Crystal & Space group & System & Theory & Remark & Result \\
\hline
amorphous tin zinc oxide (Sn:Zn = 1:1 in atomic ratio) with interstitial hydrogen & - & S6 (155-atom structural model) & HSE06 (relaxed in HSE06) & a learned potential made the glass; the activation energy is too high, to judge by measurements on In-Ga-Zn oxides & long-range migration barrier from the deepest site (charge +1) 1.23 eV \\
bixbyite In2O3 & Ia-3 & Hf on In's site next to a vacancy of In, in its lowest form at each charge & DD-r2SCAN & not checked against measurements & lowest principal value of the elastic dipole (positive if it expands the crystal) (charge -2, Fermi level at the valence band top) 3.0 eV; middle principal value of the elastic dipole (positive if it expands the crystal) (charge -2, Fermi level at the valence band top) 4.5 eV; highest principal value of the elastic dipole (positive if it expands the crystal) (charge -2, Fermi level at the valence band top) 9.9 eV \\